crystal	case	method	on-site force constant of Cr along the softest direction [eV/Å²]	on-site IFC of Cr (intermediate axis) [eV/Å²]	Cr self-force constant along the stiffest principal axis [eV/Å²]
alpha-Ga₂O₃	Cr_Ga center, uncharged, 3 unpaired e⁻	HSE06	23.4	25.2	25.2